Compound & Space group & Method & Lowest optical phonon at the zone centre (negative if imaginary) [cm⁻¹] & Mean lattice thermal conductivity at 300 K [W/(m K)] & Mean lattice thermal conductivity at 300 K with a single isotope of each element [W/(m K)] \\
\hline
RuBiSe & P2$_{1}$/c & r2SCAN & 72.45 & 11.16 & 11.39 \\